* ZrSnMo$_2$S$_6$ (space group P6$_3$22): r2SCAN+rVV10 magnetic moment 0.0 μ_B/atom